Computed values

Crystal & Theory & Remark & Valence offset (film less substrate) [eV] & Conduction offset (film less substrate) [eV] \\
\hline
Ag2GeS3(100) on a ThNiSn(110) substrate & r²SCAN+rVV10 with HSE06 band edges & - & -0.620 & 0.768 \\
arsenic triselenide (010) on a Mg3NF3(100) substrate & r²SCAN+rVV10 with HSE06 band edges & - & 0.812 & -2.71 \\
Pm-3m KMgH3(110) on I-42d CuInSe2(110) & r²SCAN+rVV10 with HSE06 band edges & - & -2.20 & 0.679 \\
aluminum phosphide (111)A on a lead iodide (0001) [4H polytype] substrate & r²SCAN+rVV10 with HSE06 band edges & - & -0.573 & -0.506 \\
calcium pyrotantalate (110) on a rhombohedral germanium telluride (11-20) substrate, lattice match 2 & r²SCAN+rVV10 with HSE06 band edges & - & -2.40 & 0.610 \\
GST(0001) on a molybdenum diselenide (0001) substrate & r²SCAN+rVV10 with HSE06 band edges & - & 0.538 & -0.531 \\
strontium pyrotantalate (010) on an AlInAs2(001) [zincblende (100)] substrate, lattice match 2 & r²SCAN+rVV10 with HSE06 band edges & - & -3.16 & -0.197 \\
Cmce BaSiN2(010) on Fm-3m BaO(100) & r²SCAN+rVV10 with HSE06 band edges & - & 0.911 & 1.82 \\
praseodymium oxysulfide (0001) on a SrGa2Te4(010) substrate & r²SCAN+rVV10 with HSE06 band edges & 4f levels left out & -1.63 & 1.40 \\
strontium sulfide (100) on a magnesium tantalate (100) substrate & r²SCAN+rVV10 with HSE06 band edges & - & 2.56 & 1.53 \\
AlInP2(100) [zincblende (110)] on a SrMg2N2(0001) substrate & r²SCAN+rVV10 with HSE06 band edges & - & -0.221 & -0.979 \\
SiC2N4(110) on a cubic gallium nitride (110) substrate & r²SCAN+rVV10 with HSE06 band edges & - & -1.57 & 0.988 \\
Cmcm CsCuO(100) on P-1 HfZrO4(001) [baddeleyite (001)] & r²SCAN+rVV10 with HSE06 band edges & - & 2.67 & -0.516 \\
Sr3Ti2O7(001) on an antimony selenide (100) substrate & r²SCAN+rVV10 with HSE06 band edges & - & 0.101 & 2.21 \\
P4/nmm LaSF(001) on R-3m RbLaSe2(10-14) & r²SCAN+rVV10 with HSE06 band edges & - & -1.34 & -1.85 \\
beryllium telluride (100) on a Sr3Ti2O7(001) substrate & r²SCAN+rVV10 with HSE06 band edges & - & 3.04 & 1.98 \\